First-principles data

Pu (P63/mmc); DFT (r2SCAN); unscreened plasma energy of free electrons: 2.19 eV; least unscreened plasma energy over polarisations: 1.87 eV; lowest plasmon: 11.97 eV; plasmonic quality −ε1/ε2 at 633 nm: 0.37; sunlight absorbed by an opaque piece: 30 %; daylight through a 10 nm film: 14 %
AlCr3VTe8 (R3m, No. 160); r2SCAN+rVV10; mean Bader basin volume (Al): 8.9 Å³; mean Bader basin volume (Cr): 12.2 Å³; mean Bader basin volume (V): 12.0 Å³; mean Bader basin volume (Te): 36.5 Å³
Na3GaNp3S8 (R-3m, No. 166); DFT (r2SCAN); electrons per atom (filled shells, Ga 4s): 1.0; band centre from the Fermi level (filled shells, Ga 4s): -7.27 eV; electrons per atom (filled shells, Ga 4p): 1.6; electrons per atom (filled shells, Np 6d): 2.0; electrons per atom (filled shells, Np 5f): 4.1; band centre from the Fermi level (filled shells, Np 5f): -0.90 eV
Au2Sb3 (R-3m, No. 166); r2SCAN+rVV10; unscreened plasma energy of free electrons: 7.23 eV; least unscreened plasma energy over polarisations: 6.49 eV; lowest plasmon: 15.25 eV; plasmonic quality −ε1/ε2 at 633 nm: 1.6; sunlight absorbed by an opaque piece: 15 %; daylight through a 10 nm film: 14 %
Mg2Cu2In (P4/mbm, No. 127); DFT (r2SCAN); nearest neighbours (Cu–Cu): 2.52 Å; nearest neighbours (Mg–Cu): 2.70 Å; nearest neighbours (Cu–In): 2.75 Å
Rb2KHg2F7 (I4/mmm); DFT (r2SCAN); distance to the next valence band: 0.00 eV
Ba2Mg3InGe4 (P-4m2, No. 115); DFT (r2SCAN); electrons per atom (filled shells, Ge 4s): 1.7; band centre from the Fermi level (filled shells, Ge 4s): -8.34 eV; electrons per atom (filled shells, Ge 4p): 3.8; band centre from the Fermi level (filled shells, Ge 4p): -2.27 eV
La3Co3Cu (Cmcm); DFT (r2SCAN); mean Bader basin volume (La): 23.8 Å³; mean Bader basin volume (Co): 18.8 Å³; mean Bader basin volume (Cu): 18.5 Å³
Ga3AlN4 (Cm, No. 8); r2SCAN shifted to the HSE06 gap; onset of direct absorption at 1 per μm: 3.76 eV; calculated onset above band gap: 0.03 eV; onset of direct absorption at 10 per μm: 4.67 eV; direct absorption at 589 nm: 0.00 per μm; efficiency of an ideal solar cell 0.5 μm thick by direct absorption: 0.4 %
Dy(SO4)F (Pnma, No. 62); DFT (r2SCAN); formation energy: -2.77 eV/atom
Ba2Sn2Sb2As (C2/m, No. 12); r2SCAN+rVV10; states at the Fermi level per eV per atom of its element (Ba 5d): 0.12; states at the Fermi level per eV per atom of its element (Sn 5s): 0.078; states at the Fermi level per eV per atom of its element (Sn 5p): 0.14; states at the Fermi level per eV per atom of its element (Sb 5s): 0.008; states at the Fermi level per eV per atom of its element (Sb 5p): 0.43; states at the Fermi level per eV per atom of its element (As 4s): 0.011
VNi2Rh6 (C2/m, No. 12); DFT (r2SCAN); resistivity times mean free path along worst axis: 10.6 ×10⁻¹⁶ Ω m²; spin polarisation of current: -11 %
Ca3GeTe4 (Pmn21); r2SCAN + spin-orbit coupling; valence spin splitting: 15 meV; valence spin splitting coefficient α: 0.36 eV Å; conduction spin splitting: 7 meV
Ni2ZrGe (Cmcm); DFT (r2SCAN); permittivity at 633 nm (ε1): -1.3; permittivity at 633 nm (ε2): 24
C9H13NO6S (P2_1, No. 4); r2SCAN+rVV10; elastic constant (C44): 6.2 GPa; elastic constant (C55): 5.8 GPa; elastic constant (C66): 11.6 GPa; elastic constant (C15): -0.4 GPa; elastic constant (C25): 2.1 GPa; elastic constant (C35): 5.6 GPa
TlSr4Al2O9 (I4/mmm); DFT (r2SCAN); states at the Fermi level: 0.23 per eV per atom